First-principles data

| Compound | Space group | Case | experimental value | Functional | Remark | Result |
|---|---|---|---|---|---|---|
| Cd4S2SeTe | Amm2 | neutral Cd-on-Te antisite, 32-atom cell, from the pure elements | - | DFT (PBEsol) | - | formation energy 2.71 eV |
| Ge7Si5 | Pm | neutral Si vacancy (site 2 of 5), 24-atom cell, Si-rich | - | r2SCAN meta-GGA | - | formation energy 3.05 eV |
| Al9Cu2Ag2Ni2 | P3m1 | neutral V_Al center (site 6 of 9), 45-atom cell, from the pure elements | - | SevenNet-0 (machine-learned potential) | - | formation energy 1.25 eV |
| WTi2CaO8 | C2/m | (010)-oriented surface, 9.6 Å film | - | HSEsol+SOC | doubtful: it includes the strain energy of another functional's geometry | E_surf 1.03 J m-2 |
| V3ScB8 | P6/mmm | neutral v_B center (site 2 of 2), 48-atom cell | - | DFT (PBEsol) | - | DOS near E_F (about ±0.4 eV) 0.289 states/eV per atom |
| InZnAgTi | P4mm | - | - | HSE06 hybrid DFT | doubtful: it includes the strain energy of another functional's geometry | formation enthalpy -0.12 eV/atom |
| Al3IrHf2 | P63/mmc | Pd_Ir center, 1 in 6 | - | DFT (PBEsol) | - | substitution energy E_sub 0.39 eV |
| TiSrSi2O7 | Cmcm | Sn_Si center, 1 in 8 | - | r2SCAN meta-GGA | doubtful: the cell isn't fully relaxed | computed largest eigenvalue gap in the neighborhood of the Fermi level 3.394 eV; computed energy gap between occupied and unoccupied states 3.394 eV |
| InSc4YN6 | P3m1 | Cd_Sc center (site 3 of 4), 1 in 12 | - | HSE06 hybrid DFT | - | computed largest eigenvalue gap in the neighborhood of the Fermi level 1.909 eV; computed energy gap between occupied and unoccupied states 0.000 eV |
| Cr2LiIO6 | R3 | - | - | r2SCAN meta-GGA | - | maximum spin magnetic moment on a single atom 2.843 μB |
| PtCu2 | I41/amd | - | - | r2SCAN+SOC | - | DOS near E_F (about ±0.4 eV) 0.505 states/eV per atom |
| FeLiSi2O6 | C2/c | Mn_Fe center, 1 in 4 | - | HSE06 hybrid DFT | not the ground state | a 9.640 Å; unit cell dimension b 8.648 Å; lattice parameter c 5.327 Å; doped-site bond distance d_avg, averaged over the 6 nearest neighbours 2.019 Å; volumetric strain based on volume per atom -0.659 % |
| Heusler FeCo2Ge | Fm-3m | Ir substituting for Co, 1 in 16 | - | r2SCAN meta-GGA | - | net spin magnetization integrated over the cell 48 μB; maximum spin magnetic moment on a single atom 3.181 μB |
| LiRbSe | P4/nmm | (100)-oriented surface, 11.4 Å film | - | vdW-DF-C09 | doubtful: it includes the strain energy of another functional's geometry | E_surf 0.53 J m-2 |
| diiron silicide | P-62m | Os_Fe center (13-fold site), 1 in 18 | - | r2SCAN meta-GGA | - | a 6.401 Å; lattice parameter c 2.962 Å; doped-site bond distance d_avg, averaged over the 13 nearest neighbours 2.666 Å; volumetric strain based on volume per atom 1.334 % |
| La14YAl | P4/mmm | - | - | r2SCAN meta-GGA | - | DOS near E_F (about ±0.4 eV) 1.437 states/eV per atom |
| Zn3Ta2O8 | C2/c | La substituting for Ta, 1 in 4 | - | DFT (PBEsol) | - | net spin magnetization integrated over the cell 2 μB; maximum spin magnetic moment on a single atom 0.380 μB |
| AlNb2Ta | P4/mmm | - | - | r2SCAN+SOC | - | formation enthalpy -0.20 eV/atom |
| orthorhombic perovskite BTO | - | Y_Ba center, 1 in 8 | - | PET-OMat-S (machine-learned potential) | - | substitution energy E_sub -0.63 eV |
| CoNa3O2 | P42/mnm | (100)-oriented surface, 4.6 Å film | - | HISS | - | computed E_gap 2.33 eV |
| cubic Rh2CuO4 | - | P_O center, 1 in 16 | - | r2SCAN meta-GGA | - | substitution energy E_sub 1.87 eV |
| MgCoO3 | R-3 | F substituting for O, 1 in 24 | - | r2SCANh | - | net spin magnetization integrated over the cell 7 μB; maximum spin magnetic moment on a single atom 0.910 μB |
| SnAuSc | P63mc | (10-10)-oriented surface, 15.7 Å film | - | CHGNet 0.3.0 (machine-learned potential) | - | E_surf 0.49 J m-2 |
| zinc orthovanadate | Cmce | Ti_Zn center (site 2 of 2), 1 in 6 | - | HSE06 hybrid DFT | doubtful: it includes the strain energy of another functional's geometry | substitution energy E_sub -3.63 eV |
| Y7Pd2S2 | Imm2 | (010) surface, 22.3 Å film | - | DFT (PBEsol) | - | DOS near E_F (about ±0.2 eV) 1.034 states/eV per atom |
| AuRh2La2 | P4/mbm | (100)-oriented surface, 3.7 Å film | - | r2SCAN+D3(BJ) | - | E_surf 1.27 J m-2 |
| CoFeTi2Sb2 | R3m | neutral Sb_Co center, 24-atom cell | - | r2SCAN meta-GGA | - | average outward displacement of the defect's nearest neighbors 0.307 Å; largest displacement of a host atom 0.365 Å |
| beryllium telluride | F-43m | Ru_Be center, 1 in 27 | undoped BeTe (F-43m): band gap = 2.8 eV | DFT (PBEsol) | - | computed largest eigenvalue gap in the neighborhood of the Fermi level 0.656 eV; computed energy gap between occupied and unoccupied states 0.000 eV |
| ScYCS | R3m | (11-20)-oriented surface, 7.1 Å film | - | HSE06 hybrid DFT | - | E_vac − E_VBM 3.77 eV |
| Pt2HfMgAs2 | I-42d | - | - | DFT (PBEsol) | - | volume 18.9 A^3/atom |
| Al2Ga5As7 | Imm2 | neutral V_Ga center (site 1 of 3), 28-atom cell, from the pure elements | - | r2SCAN meta-GGA | - | formation energy 3.83 eV |
| Ir3Cu | P4/mmm | neutral Cu-on-Ir antisite (next to 12 Ir), 32-atom cell, Cu-rich | - | DFT (PBEsol) | - | formation energy 0.99 eV |